First-principles data

r2SCAN+U run on brannerite-type MnV₂O₆ (C2/m), gap: HSE06, wavelength: 589, thickness: 500 finished: theoretical E_P at the smallest direct gap = 0.12 eV
r²SCAN run on YTh₂SiN₅ (Pna2₁), gap: G0W0, wavelength: 589, thickness: 500 finished: theoretical E_P at the smallest direct gap = 0.01 eV
r2SCAN+rVV10 run on KNbSe₂ (P6₃/mmc), gap: HSE06, wavelength: 589, thickness: 500 finished: theoretical E_P at the smallest direct gap = 2.37 eV
r2SCAN+rVV10 run on CoAuSe₂Br₄ (Fdd2), gap: HSE06, wavelength: 589, thickness: 500 finished: theoretical E_P at the smallest direct gap = 0.05 eV